Computed values

Calculations on ordered BaTe0.75Se0.25 (Pm-3m) with GW (G0W0 from HSE06) yield a calculated direct band gap of 3.038 eV.
With AM05, we obtain for KNa2CdH5 (Immm) (on the lattice of KNa2MgH5) a calculated direct band gap of 1.842 eV.
With HSE06, we obtain for BaPbTi2O6 (Pmm2) a calculated direct band gap of 3.765 eV.
Calculations on KSnS3 (P-1) (-4.5% biaxial strain in the (001) plane) with RS-DDH yield a calculated direct band gap of 2.977 eV.
With r2SCANh, we obtain for In4As2NP (Cm) (at 1 GPa) a calculated direct band gap of 0.196 eV.
Calculations on Mg2Cd2ZnTe5 (R3m) with HISS+SOC yield a calculated direct band gap of 1.974 eV.
With HISS, we obtain for Bi2O2Se (I4/mmm) a calculated direct band gap of 2.575 eV.
Calculations on SnHf2SiO8 (Cmmm) with evGW@r2SCAN yield a calculated direct band gap of 4.494 eV.
With HSE06, we obtain for CsAg2Cl3 (Immm) (on the lattice of RbAg2Cl3) a calculated direct band gap of 3.721 eV.
With rVV10, we obtain for TiAs2S6 (R3) (+1.5% biaxial strain in the (0001) plane, other dimensions held) a calculated direct band gap of 1.357 eV.
With r2SCAN+rVV10, we obtain for Sn2Pb2S2TeSe (Pm) a calculated direct band gap of 1.000 eV.
With HSE06+D3(BJ), we obtain for Hg2Te2Se3S (Cm) (-0.75% biaxial strain in the (001) plane) a calculated direct band gap of 1.076 eV, an E_strained − E_unstrained of 1.125 meV atom⁻¹ and an average in-plane normal stress (+ tensile, − compressive) of -0.974 GPa.
With HSE06, we obtain for Sr2ZnO2Br2 (C2/m) (-0.5% biaxial strain in the (100) plane) a calculated direct band gap of 5.183 eV.
With HSE06, we obtain for CsCl3 (R-3m) a calculated direct band gap of 4.424 eV.
Calculations on NaRbSeO4 (I-4) with TASK yield a calculated direct band gap of 6.338 eV.
Calculations on FrInTe2 (P63/mmc) (on the lattice of FrLuTe2) with HSE06 yield a calculated direct band gap of 1.221 eV.
Calculations on CaWS4 (I41/a) with PBEsol yield a calculated direct band gap of 0.823 eV.
Calculations on wurtzite beryllium selenide (P63mc) (+3% biaxial strain in the (11-20) plane, other dimensions held) with mBEEF yield a calculated direct band gap of 4.547 eV. Experiment gives unstrained BeSe (zincblende, F-43m) a smallest direct gap of 5.5 eV (direct gap at zone centre).
Calculations on YLuSi2O7 (C2) with sX-LDA yield a calculated direct band gap of 6.228 eV.
With WC, we obtain for InGa3Al2N6 (P3m1) a calculated direct band gap of 1.093 eV.
Calculations on BeCd3Te4 (I-42m) with MS1 yield a calculated direct band gap of 1.471 eV.
With HLE17, we obtain for BaSr2Tl4O9 (R32) a calculated direct band gap of 0.789 eV.
With GW (G0W0 from HSE06), we obtain for MgAlSiN3 (P21) a calculated direct band gap of 6.764 eV.
Calculations on Pb3S2Se (I4/mmm) (at 4 GPa) with HSE12 yield a calculated direct band gap of 0.691 eV.